Calculated properties

(11-20) ZnReF6 surface (space group R-3, #148), slab thickness = 5.2 Å by HSE06 -> electron affinity (EA) 3.94 eV
(110) Sr3Al2Ge4 surface (space group C2/m, #12), slab thickness = 7.9 Å by r2SCAN+D3(BJ) -> electron affinity (EA) 2.91 eV
(100) InGa4P2As3 surface (space group I-4m2, #119), slab thickness = 4.0 Å by r2SCAN -> electron affinity (EA) 3.68 eV
Bi2Sb4SeTe8 (space group Cm), sheet, 2 layers by PBEsol+D3 (remark: doubtful) -> electron affinity (EA) 4.31 eV
YHSe2, sheet by HSEsol -> electron affinity (EA) 3.99 eV
MnPt3O8, antimony replacing platinum in a sheet, 1 of 9 replaced by HSE06 (remark: doubtful: the cell may not be fully relaxed) -> electron affinity (EA) 6.45 eV
(110) NaLi2Sb surface (space group Fm-3m, #225), slab thickness = 7.2 Å by HISS+SOC -> electron affinity (EA) 3.15 eV
CaO2, (001) film, ≈14 Å thick, Ca → Ba substitution at the outermost Ca sites by LDA -> electron affinity (EA) 0.83 eV
Sn2WMo2S10 (space group Cm), sheet, 2 layers by r2SCAN+D3(BJ) -> electron affinity (EA) 5.49 eV
(100) Sr4SbTe2Cl surface (space group I4/mmm, #139), slab thickness = 16.3 Å by PBEsol -> electron affinity (EA) 2.67 eV
BiTe2Br4 (space group P-1, #2), sheet, 2-layer by HSE06+D3 -> electron affinity (EA) 5.57 eV
HgSe (space group Pmmn), (100) surface, 8.7 Å film by HISS+SOC -> electron affinity (EA) 4.53 eV
(100) Cs2CuAuCl2Br4 surface (space group I4/mmm, #139), slab thickness = 3.7 Å by PBEsol -> electron affinity (EA) 5.02 eV
SrH2S2 (space group P-3m1), sheet, 4 layers by rVV10 -> electron affinity (EA) 1.98 eV
(010) KBr2 surface (space group C2/m, #12), slab thickness = 4.9 Å by HSEsol -> electron affinity (EA) 3.64 eV
TiSnPt2Se8, sheet by HSE03 -> electron affinity (EA) 4.66 eV
(010) Sc2Se3 surface (space group Fddd, #70), slab thickness = 8.0 Å by HSE06 -> electron affinity (EA) 4.04 eV
(001) YFeF6 surface (space group Fm-3m, #225), slab thickness = 12.3 Å by HSE06 -> electron affinity (EA) 5.39 eV
NaTlO2 (space group I41/amd), (101) surface, 8.5 Å film by WC -> electron affinity (EA) 3.36 eV
MgCdZn2Te4 (space group P3m1), (11-20) surface, 4.4 Å film by PBEsol -> electron affinity (EA) 3.11 eV
(10-11) KSnF3 surface (space group R-3, #148), slab thickness = 10.7 Å by r2SCAN -> electron affinity (EA) 1.11 eV
(010) Yb2OS2 surface (space group P2_1/c, #14), slab thickness = 6.7 Å by r2SCAN (remark: 4f levels left out) -> electron affinity (EA) 3.41 eV
(110) Pb4GeTe5 surface (space group I4, #79), slab thickness = 21.3 Å by rev-vdW-DF2 -> electron affinity (EA) 3.57 eV
ZrPtSe4 (space group C2/m), sheet, 2 layers by EV93 -> electron affinity (EA) 4.22 eV
(110) TiRhAs surface (space group F-43m, #216), slab thickness = 4.1 Å by MS2 -> electron affinity (EA) 3.83 eV
(001) BaCdO2 surface (space group Pnma, #62), slab thickness = 17.9 Å by r2SCAN-L -> electron affinity (EA) 3.72 eV
(110) K2MnH6 surface (space group Fm-3m, #225), slab thickness = 5.7 Å by MS0 -> electron affinity (EA) 2.29 eV
WMoS3Se, sheet by PBEsol (remark: doubtful) -> electron affinity (EA) 4.10 eV
MgI2 (space group P3m1, #156), sheet, 1 layer thick by optB86b-vdW -> electron affinity (EA) 2.85 eV
KLiHgF6 (space group P312), (11-20) surface, 5.4 Å film by PBEsol -> electron affinity (EA) 7.20 eV
Hf2ZrSnS8 (space group Pm, #6), sheet, 1 layer thick by TM -> electron affinity (EA) 5.53 eV
(100) Ra2TeF2 surface (space group I4/mmm, #139), slab thickness = 8.9 Å by HSEsol -> electron affinity (EA) 1.56 eV